DFT-HSE06 gives the point defect Al_Ge in rutile GeO2 [#136] (remark: not checked against measurements) a zero phonon line (electron capture at charge 0) of 3.57 eV, a relaxation energy (electron capture at charge 0) of 1.24 eV, a mean phonon energy (electron capture at charge 0) of 66 meV, a lower bound on the Huang Rhys factor (electron capture at charge 0) of 18.8, a classical barrier to nonradiative capture (electron capture at charge 0) of 1.09 eV and an emission peak if radiative (electron capture at charge 0) of 2.33 eV.
DFT-HSE06 predicts that the point defect Ni_i in wurtzite GaN (remark: a lower state may be missing; this method missed its lab check on levels) has a zero phonon line (electron capture at charge +2) of 1.94 eV, a relaxation energy (electron capture at charge +2) of 0.82 eV, a mean phonon energy (electron capture at charge +2) of 62 meV, a classical barrier to nonradiative capture (electron capture at charge +2) of 0.38 eV, an emission peak if radiative (electron capture at charge +2) of 1.12 eV and an emission width at 300 K (electron capture at charge +2) of 0.58 eV.
r2SCAN with HSE06 band edges gives vanadium replacing La in A-type La2O3 (remark: this method missed its lab check on levels) a zero phonon line (hole capture at charge +1) of 2.74 eV, a relaxation energy (hole capture at charge +1) of 1.21 eV, a mean phonon energy (hole capture at charge +1) of 68 meV, a lower bound on the Huang Rhys factor (hole capture at charge +1) of 17.8, a classical barrier to nonradiative capture (hole capture at charge +1) of 0.48 eV and an emission width at 300 K (hole capture at charge +1) of 0.73 eV.
r2SCAN with HSE06 band edges gives the point defect Zn_i in sinoite (Si2ON2) (remark: a lower state may be missing) a zero phonon line (hole capture at charge 0) of 3.49 eV, a relaxation energy (hole capture at charge 0) of 1.04 eV, a mean phonon energy (hole capture at charge 0) of 63 meV, a lower bound on the Huang Rhys factor (hole capture at charge 0) of 16.4, a classical barrier to nonradiative capture (hole capture at charge 0) of 1.43 eV and an emission width at 300 K (hole capture at charge 0) of 0.66 eV.
DD-RSH-CAM predicts that the point defect Pt_Si in 4H-SiC [#186] (on the 2b site with 4 C neighbours at a mean 1.89 Å) has a zero phonon line (hole capture at charge -1) of 1.80 eV, a relaxation energy (hole capture at charge -1) of 0.29 eV, a mean phonon energy (hole capture at charge -1) of 89 meV, a lower bound on the Huang Rhys factor (hole capture at charge -1) of 3.3, a classical barrier to nonradiative capture (hole capture at charge -1) of 1.96 eV and an emission peak if radiative (hole capture at charge -1) of 1.51 eV.
r2SCAN with HSE06 band edges gives the point defect P_Cu in cuprite (Cu2O) a zero phonon line (electron capture at charge +2) of 1.67 eV, a relaxation energy (electron capture at charge +2) of 0.09 eV and an emission width at 300 K (electron capture at charge +2) of 0.16 eV.
DFT-HSE06 predicts that the point defect Zr_W in 2H-WS2 [#194] has a zero phonon line (electron capture at charge -1) of 0.83 eV, a relaxation energy (electron capture at charge -1) of 0.02 eV, an emission peak if radiative (electron capture at charge -1) of 0.81 eV and an emission width at 300 K (electron capture at charge -1) of 0.08 eV.
DFT-HSE06 predicts that Ni on Zr's site in ZrO2 [P42/nmc] (remark: this method missed its lab check on levels) has a zero phonon line (electron capture at charge -1) of 3.81 eV, a relaxation energy (electron capture at charge -1) of 1.22 eV, a mean phonon energy (electron capture at charge -1) of 62 meV, a lower bound on the Huang Rhys factor (electron capture at charge -1) of 19.7, a classical barrier to nonradiative capture (electron capture at charge -1) of 1.37 eV and an emission peak if radiative (electron capture at charge -1) of 2.59 eV.
r2SCAN with HSE06 band edges predicts that the point defect As_N in wurtzite AlN has a zero phonon line (electron capture at charge +1) of 4.17 eV, a relaxation energy (electron capture at charge +1) of 0.63 eV, a mean phonon energy (electron capture at charge +1) of 75 meV, a lower bound on the Huang Rhys factor (electron capture at charge +1) of 8.4, a classical barrier to nonradiative capture (electron capture at charge +1) of 4.97 eV and an emission width at 300 K (electron capture at charge +1) of 0.54 eV.
DFT-HSE06 gives the point defect Li_i in h-BN [#194] (remark: a lower state may be missing; this method missed its lab check on levels) a zero phonon line (hole capture at charge 0) of 5.23 eV, a relaxation energy (hole capture at charge 0) of 0.84 eV, a mean phonon energy (hole capture at charge 0) of 114 meV, a lower bound on the Huang Rhys factor (hole capture at charge 0) of 7.3, a classical barrier to nonradiative capture (hole capture at charge 0) of 5.74 eV and an emission peak if radiative (hole capture at charge 0) of 4.39 eV.
DD-RSH-CAM predicts that the point defect Au_i in rutile (TiO2) (remark: a lower state may be missing; a charge may not be stable; this method missed its lab check on levels) has a zero phonon line (hole capture at charge +2) of 2.21 eV, a relaxation energy (hole capture at charge +2) of 1.40 eV, a mean phonon energy (hole capture at charge +2) of 54 meV, a classical barrier to nonradiative capture (hole capture at charge +2) of 0.12 eV, an emission peak if radiative (hole capture at charge +2) of 0.81 eV and an emission width at 300 K (hole capture at charge +2) of 0.73 eV.
r2SCAN+rVV10 with HSE06 band edges gives Cl on Se's site in 2H-MoSe2 [P63/mmc] (remark: not converged with the cell's size; this method missed its lab check on levels) a zero phonon line (hole capture at charge 0) of 1.05 eV, a relaxation energy (hole capture at charge 0) of 0.11 eV, a mean phonon energy (hole capture at charge 0) of 28 meV, a lower bound on the Huang Rhys factor (hole capture at charge 0) of 4.0, a classical barrier to nonradiative capture (hole capture at charge 0) of 1.99 eV and an emission width at 300 K (hole capture at charge 0) of 0.19 eV.
DFT-HSE06 predicts that the point defect H_i in 2H-WSe2 [#194] (remark: not checked against measurements) has a zero phonon line (hole capture at charge 0) of 1.12 eV, a relaxation energy (hole capture at charge 0) of 0.41 eV, a mean phonon energy (hole capture at charge 0) of 35 meV, a lower bound on the Huang Rhys factor (hole capture at charge 0) of 11.7, a classical barrier to nonradiative capture (hole capture at charge 0) of 0.31 eV and an emission peak if radiative (hole capture at charge 0) of 0.71 eV.
DFT-HSE06 predicts that the point defect C_N in β-Si3N4 [#176] (on the 2c site with 3 Si neighbours at a mean 1.73 Å) (remark: not checked against measurements) has a zero phonon line (electron capture at charge 0) of 3.31 eV, a relaxation energy (electron capture at charge 0) of 0.91 eV, a mean phonon energy (electron capture at charge 0) of 94 meV, a lower bound on the Huang Rhys factor (electron capture at charge 0) of 9.7, a classical barrier to nonradiative capture (electron capture at charge 0) of 1.56 eV and an emission peak if radiative (electron capture at charge 0) of 2.39 eV.
DD-RSH-CAM gives the point defect Ag_Si in ordered Ge0.25Si0.75 [#115] (an ordered alloy, on the 2g site with 2 Si + 2 Ge neighbours at a mean 2.38 Å) (remark: this method missed its lab check on levels) a zero phonon line (hole capture at charge -1) of 0.58 eV, a relaxation energy (hole capture at charge -1) of 0.07 eV, an emission peak if radiative (hole capture at charge -1) of 0.51 eV and an emission width at 300 K (hole capture at charge -1) of 0.14 eV.
r2SCAN with HSE06 band edges gives Ba on C's site in C [Fd-3m] (remark: not converged with the cell's size) a zero phonon line (electron capture at charge +1) of 3.45 eV, a relaxation energy (electron capture at charge +1) of 0.27 eV, a mean phonon energy (electron capture at charge +1) of 79 meV, a lower bound on the Huang Rhys factor (electron capture at charge +1) of 3.5, a classical barrier to nonradiative capture (electron capture at charge +1) of 9.23 eV and an emission width at 300 K (electron capture at charge +1) of 0.36 eV.
DD-RSH-CAM predicts that the point defect As_i in Te-I (remark: an unsure finite-size correction; a lower state may be missing; a charge may not be stable; this method missed its lab check on levels) has a zero phonon line (hole capture at charge 0) of 0.27 eV, a relaxation energy (hole capture at charge 0) of 0.17 eV, a mean phonon energy (hole capture at charge 0) of 9 meV, a lower bound on the Huang Rhys factor (hole capture at charge 0) of 18.7 and a classical barrier to nonradiative capture (hole capture at charge 0) of 0.01 eV.
r2SCAN with HSE06 band edges gives the point defect Au_Hf in ferroelectric orthorhombic HfO2 a zero phonon line (electron capture at charge -1) of 3.10 eV, a relaxation energy (electron capture at charge -1) of 1.17 eV, a mean phonon energy (electron capture at charge -1) of 70 meV, a lower bound on the Huang Rhys factor (electron capture at charge -1) of 16.7, a classical barrier to nonradiative capture (electron capture at charge -1) of 0.80 eV and an emission width at 300 K (electron capture at charge -1) of 0.72 eV.
r2SCAN with HSE06 band edges predicts that the point defect Fe_Zn in zinc-blende ZnSe [#216] (remark: this method missed its lab check on levels) has a zero phonon line (electron capture at charge +1) of 1.66 eV, a relaxation energy (electron capture at charge +1) of 0.22 eV, a mean phonon energy (electron capture at charge +1) of 24 meV, a lower bound on the Huang Rhys factor (electron capture at charge +1) of 9.1, a classical barrier to nonradiative capture (electron capture at charge +1) of 2.38 eV and an emission width at 300 K (electron capture at charge +1) of 0.26 eV.
r2SCAN with HSE06 band edges gives S on O's site in ferroelectric LiTaO3 [R3c] a zero phonon line (hole capture at charge +1) of 2.87 eV, a relaxation energy (hole capture at charge +1) of 2.33 eV, a mean phonon energy (hole capture at charge +1) of 21 meV, a lower bound on the Huang Rhys factor (hole capture at charge +1) of 111.9 and a classical barrier to nonradiative capture (hole capture at charge +1) of 0.03 eV.
r2SCAN with HSE06 band edges gives interstitial O in GaAl7N8 [Cm] (an ordered alloy) (remark: a lower state may be missing) a zero phonon line (electron capture at charge +1) of 4.11 eV, a relaxation energy (electron capture at charge +1) of 1.35 eV, a mean phonon energy (electron capture at charge +1) of 78 meV, a classical barrier to nonradiative capture (electron capture at charge +1) of 1.41 eV and an emission width at 300 K (electron capture at charge +1) of 0.80 eV.
r2SCAN+rVV10 with HSE06 band edges predicts that P on In's site in In3AlAs4 [P-43m] (an ordered alloy) has a zero phonon line (hole capture at charge +1) of 0.58 eV, a relaxation energy (hole capture at charge +1) of 0.19 eV, a mean phonon energy (hole capture at charge +1) of 24 meV, a lower bound on the Huang Rhys factor (hole capture at charge +1) of 8.0, a classical barrier to nonradiative capture (hole capture at charge +1) of 0.20 eV and an emission width at 300 K (hole capture at charge +1) of 0.24 eV.
DD-RSH-CAM predicts that the point defect Ge_Al in CuAu-I Ga0.5Al0.5As (an ordered alloy) (remark: a lower state may be missing; a charge may not be stable; this method missed its lab check on levels) has a zero phonon line (hole capture at charge 0) of 1.82 eV, a relaxation energy (hole capture at charge 0) of 0.20 eV, a mean phonon energy (hole capture at charge 0) of 28 meV, a lower bound on the Huang Rhys factor (hole capture at charge 0) of 7.2, a classical barrier to nonradiative capture (hole capture at charge 0) of 3.26 eV and an emission peak if radiative (hole capture at charge 0) of 1.62 eV.
DD-RSH-CAM predicts that the point defect Zn_Ce in ceria (CeO2) has a zero phonon line (electron capture at charge +1) of 3.21 eV, a relaxation energy (electron capture at charge +1) of 1.39 eV, a mean phonon energy (electron capture at charge +1) of 93 meV, a lower bound on the Huang Rhys factor (electron capture at charge +1) of 15.0, a classical barrier to nonradiative capture (electron capture at charge +1) of 0.59 eV and an emission peak if radiative (electron capture at charge +1) of 1.82 eV.
r2SCAN with HSE06 band edges predicts that Si on Nb's site in B-Nb2O5 [C2/c] (remark: this method missed its lab check on levels) has a zero phonon line (electron capture at charge 0) of 2.81 eV, a relaxation energy (electron capture at charge 0) of 0.86 eV, a mean phonon energy (electron capture at charge 0) of 62 meV, a lower bound on the Huang Rhys factor (electron capture at charge 0) of 13.7, a classical barrier to nonradiative capture (electron capture at charge 0) of 1.12 eV and an emission width at 300 K (electron capture at charge 0) of 0.60 eV.
r2SCAN with HSE06 band edges predicts that the point defect In_B in Al7BN8 [#8] (an ordered alloy) (remark: the carriers may be the host's own; a charge may not be stable) has a zero phonon line (hole capture at charge -2) of 4.42 eV, a relaxation energy (hole capture at charge -2) of 1.83 eV, a mean phonon energy (hole capture at charge -2) of 44 meV, a lower bound on the Huang Rhys factor (hole capture at charge -2) of 41.2, a classical barrier to nonradiative capture (hole capture at charge -2) of 0.92 eV and an emission width at 300 K (hole capture at charge -2) of 0.81 eV.
DD-RSH-CAM gives the point defect Si_i in cubic Y2O3 [#206] (remark: a lower state may be missing; a charge may not be stable; this method missed its lab check on levels) a zero phonon line (hole capture at charge +3) of 4.85 eV, a relaxation energy (hole capture at charge +3) of 1.08 eV, a mean phonon energy (hole capture at charge +3) of 55 meV, a lower bound on the Huang Rhys factor (hole capture at charge +3) of 19.8, a classical barrier to nonradiative capture (hole capture at charge +3) of 3.29 eV and an emission peak if radiative (hole capture at charge +3) of 3.77 eV.
r2SCAN with HSE06 band edges gives B on N's site in ScAl7N8 [Cm] (an ordered alloy, on the 2a site with 4 Al neighbours at a mean 1.94 Å) a zero phonon line (hole capture at charge -1) of 2.78 eV, a relaxation energy (hole capture at charge -1) of 0.70 eV, a mean phonon energy (hole capture at charge -1) of 68 meV, a lower bound on the Huang Rhys factor (hole capture at charge -1) of 10.3, a classical barrier to nonradiative capture (hole capture at charge -1) of 1.56 eV and an emission width at 300 K (hole capture at charge -1) of 0.55 eV.
DD-RSH-CAM gives Be on Sn's site in rutile SnO2 [P42/mnm] a zero phonon line (hole capture at charge +1) of 2.17 eV, a relaxation energy (hole capture at charge +1) of 2.72 eV, a mean phonon energy (hole capture at charge +1) of 42 meV, a lower bound on the Huang Rhys factor (hole capture at charge +1) of 65.0 and a classical barrier to nonradiative capture (hole capture at charge +1) of 0.03 eV.
r2SCAN with HSE06 band edges gives the point defect Bi_Hf in ordered Hf0.5Zr0.5O2 [#2] (an ordered alloy) (remark: this method missed its lab check on levels) a zero phonon line (electron capture at charge +1) of 3.42 eV, a relaxation energy (electron capture at charge +1) of 0.95 eV, a mean phonon energy (electron capture at charge +1) of 77 meV, a lower bound on the Huang Rhys factor (electron capture at charge +1) of 12.4, a classical barrier to nonradiative capture (electron capture at charge +1) of 1.60 eV and an emission width at 300 K (electron capture at charge +1) of 0.67 eV.
DFT-HSE06 predicts that the point defect Ge_Ca in fluorite CaF2 (remark: a charge may not be stable) has a zero phonon line (hole capture at charge -1) of 8.01 eV, a relaxation energy (hole capture at charge -1) of 2.59 eV, a mean phonon energy (hole capture at charge -1) of 34 meV, a lower bound on the Huang Rhys factor (hole capture at charge -1) of 75.7, a classical barrier to nonradiative capture (hole capture at charge -1) of 2.83 eV and an emission peak if radiative (hole capture at charge -1) of 5.42 eV.
DD-RSH-CAM predicts that the point defect In_Nb in ferroelectric LiNbO3 [#161] (remark: a charge may not be stable) has a zero phonon line (electron capture at charge -1) of 4.04 eV, a relaxation energy (electron capture at charge -1) of 1.80 eV, a mean phonon energy (electron capture at charge -1) of 54 meV, a lower bound on the Huang Rhys factor (electron capture at charge -1) of 33.5, a classical barrier to nonradiative capture (electron capture at charge -1) of 0.70 eV and an emission peak if radiative (electron capture at charge -1) of 2.24 eV.